Computed values

Q: What does r2SCAN+rVV10 give for Ca2InAlSe5 in Cmc21?
A: The B_0 is 46 GPa.

Q: What does r2SCAN+U give for BiCoFeO5 in Pbam?
A: The B_0 is 165 GPa.